| Compound | Space group | System | Functional | Remark | Result | lab value |
|---|---|---|---|---|---|---|
| Cu3Sn | P63/mmc, no. 194 | (10-10)-oriented surface, 4.8 Å film | HISS | - | calculated band gap 0.00 eV | bulk Cu3Sn (phase not stated): band gap 0 eV (a metal, no gap) |
| Ca3Zn2Ge4 | C2/m, no. 12 | - | vdW-DF3-opt1 | doubtful: it includes the strain energy of another functional's geometry | formation energy -0.55 eV/atom | - |
| FeIr2Ni8 | C2/m, no. 12 | (001)-oriented surface, 10.9 Å film | HISS | - | largest spin moment on one atom 3.317 μB | - |
| IrCoPtAl | P4mm | (110) surface, 7.8 Å film | PBEsol | - | work function 4.98 eV | - |